[TeCl₅]− in water, square pyramidal, singlet
functional: ωB97M-V/SMD//B3LYP-D4 with 12 explicit outer waters
total charge on the outer waters from IAO population analysis: -0.15 e

[Fe(NH₃)₄(H₂O)₂]2+ (solvent: water), octahedral, quintet
functional: ωB97M-V/SMD//B3LYP-D4 with 12 explicit outer waters
remark: a species may have a lower form
total charge on the outer waters from IAO population analysis: 0.30 e

neutral complex [CuBr(H₂O)₃] in water, tetrahedral, singlet
functional: ωB97M-V/SMD//B3LYP-D4 with 12 explicit outer waters
total charge on the outer waters from IAO population analysis: 0.07 e

[Fe(C₃H₄N₂)(H₂O)₅]³⁺ in aqueous solution, octahedral, sextet, ligand bound by 1 ring N, protonated at ring N; ligand, in any protonation state: imidazole
functional: ωB97M-V/SMD//B3LYP-D4 with 12 explicit outer waters
total charge on the outer waters from IAO population analysis: 0.86 e

[Co(CH₅N)(H₂O)₅]2+ (solvent: water), octahedral, quartet, ligand bound by 1 amine N; ligand, in any protonation state: methylamine
functional: ωB97M-V/SMD//B3LYP-D4 with 12 explicit outer waters
total charge on the outer waters from IAO population analysis: 0.47 e

[Ni(C₆H₄O₂)₂(H₂O)₂]²⁻ in aqueous solution, octahedral, triplet, ligand bound by 4 phenolic O; ligand, in any protonation state: catecholate
functional: ωB97M-V/SMD//B3LYP-D4 with 12 explicit outer waters
total charge on the outer waters from IAO population analysis: -0.54 e

[Cu(C₂H₄N₄)(H₂O)₅]2+ (solvent: water), octahedral, doublet, ligand bound by 1 ring N, protonated at ring N; ligand, in any protonation state: 3-amino-1,2,4-triazole
functional: ωB97M-V/SMD//B3LYP-D4 with 12 explicit outer waters
total charge on the outer waters from IAO population analysis: 0.59 e

aqueous species Mg(C₂H₄NO₂)(H₂O)₄⁺, octahedral, singlet, ligand bound by 1 amine N and 1 carboxyl O; ligand, in any protonation state: glycinate
functional: ωB97M-V/SMD//B3LYP-D4 with 12 explicit outer waters
total charge on the outer waters from IAO population analysis: 0.27 e

[Ta(O₂)(OH)₄(H₂O)]− in water, pentagonal bipyramidal, singlet, ligand bound by 2 O; ligand, in any protonation state: peroxide
functional: ωB97M-V/SMD//B3LYP-D4 with 12 explicit outer waters
total charge on the outer waters from IAO population analysis: -0.28 e

neutral complex [Co(C₃H₅NO₂S)(H₂O)₃] in water, octahedral, quartet, ligand bound by 1 amine N, 1 carboxyl O and 1 thiol S; ligand, in any protonation state: L-cysteinate
functional: ωB97M-V/SMD//B3LYP-D4 with 12 explicit outer waters
total charge on the outer waters from IAO population analysis: -0.03 e

[Co(NH₃)₃(OH)(H₂O)₂]2+ (solvent: water), octahedral, singlet
functional: ωB97M-V/SMD//B3LYP-D4 with 12 explicit outer waters
total charge on the outer waters from IAO population analysis: 0.26 e

[RuF₂(OH)₃(H₂O)]− in water, octahedral, triplet
functional: ωB97M-V/SMD//B3LYP-D4 with 12 explicit outer waters
total charge on the outer waters from IAO population analysis: -0.26 e